Within HSE06, cubic TaRhCoCu (space group F-43m) is found to have a bulk modulus K of 241 GPa.

Within HSE06, monoclinic ordered BeGeP1.5As0.5 (space group C2) is found to have an enthalpy of formation of -0.3 eV/atom.